DFT results

| Compound | Space group | Functional | V/N [Å3/atom] |
|---|---|---|---|
| NiIrSi₄ | P4/mmm, tetragonal | r2SCAN | 14.1 |